| formula | symmetry | system | theory | result |
|---|---|---|---|---|
| Ba2 Mo1 O4 | Immm, #71 | - | r²SCAN+U | formation energy per atom -2.7 eV/atom |
| K2Zn2Si8O19 | C2 | - | r²SCAN | C11 95.7 GPa; C12 3.5 GPa; C13 32.2 GPa; C22 83.1 GPa; C23 44.5 GPa; C33 161 GPa |
| Ag2 F6 Rh1 | P42/mnm, #136 | - | r²SCAN | Rh–F nearest-neighbor distance 1.94 Å; Ag–F nearest-neighbor distance 2.30 Å |
| HfAuAl | F-43m | at 600 K | r²SCAN | lattice thermal conductivity (kL) 13 W/m-K; isotopically pure lattice thermal conductivity 14 W/m-K; κL at 100 nm grain size 6.9 W/m-K; lattice component of thermal diffusivity 6.7 mm²/s; volumetric heat capacity at constant volume 2.00 MJ/(m³ K); heat-capacity-weighted relative anharmonic linewidth (% of phonon frequency) 0.58 |
| NaPO3 (sodium metaphosphate) | P-1, #2 | - | r²SCAN | rms displacement of O along the a axis at 298 K 0.112 Å; b-axis RMS displacement of O at 298 K 0.116 Å; root-mean-square displacement of oxygen along the c axis at 298 K 0.117 Å |
| Ge1 N4 Sr4 | P21/c, #14 | at 600 kelvin | r²SCAN | third- to second-order force ratio F3/F2 in percent at classical thermal displacements 24; Γ_4ph as a percentage of Γ_total for heat-carrying phonons 12; percentage of κ_lat carried by phonon coherences 43 |
| Al2 Se3 Te1 Zn1 | P1, #1 | mobile electrons | r²SCAN with spin–orbit coupling | Seebeck coefficient α for a doping density of 1e+18/cm³ at 600 K -445 μV/K; Seebeck coefficient α for a doping density of 1e+19/cm³ at 600 K -258 μV/K; Seebeck coefficient α for a doping density of 1e+20/cm³ at 600 K -124 μV/K |
| As2 In1 O8 Sc1 | I-4m2, #119 | - | r²SCAN | mean on-site interatomic force constant (IFC) for Sc 209 N/m; mean on-site interatomic force constant (IFC) for In 224 N/m; mean on-site interatomic force constant (IFC) for As 785 N/m; mean on-site interatomic force constant (IFC) for O 275 N/m |
| F8 Sr1 Y2 | C2/m, #12 | - | r²SCAN | average volume per atom 13 Å³/atom |
| InAlAs2 | R3m | at 300 K | r²SCAN+rVV10 | median mean free path of heat carriers 160 nm; median group velocity vg of the heat carriers 2.3 km s⁻¹; median τ of heat-carrying phonons 71 ps |
| MnFeTi2O6 | P1 | - | PBEsol+U | band center of the strongest IR absorption 518 cm-1; intensity of the strongest infrared line 1828 km/mol; total IR intensity 12335 km/mol; wavenumber of the highest-lying longitudinal polar phonon 739 cm-1 |
| Au3 Rb3 Sb2 | R-3m, #166 | mobile electrons | r²SCAN with spin–orbit coupling | Seebeck coefficient α for a doping density of 1e+18/cm³ at 900 K -576 μV/K; Seebeck coefficient α for a doping density of 1e+19/cm³ at 900 K -385 μV/K; Seebeck coefficient α for a doping density of 1e+20/cm³ at 900 K -219 μV/K; Seebeck coefficient α for a doping density of 1e+21/cm³ at 900 K -100 μV/K |